[TASK] regular O atom (as a self-trapping site) near the interface of amorphous HfO2 on amorphous InGaZn4O7, distance to interface 2 = 2.3 Å, in a-InGaZn₄O₇, nearest neighbors 1 × Ga, 1 × In, 1 × Zn (remark: one site in one model; shallow levels aren't counted; a stable charge may be missing): stable defect charge from VBM to CBM of amorphous InGaZn₄O₇ = 0.00 e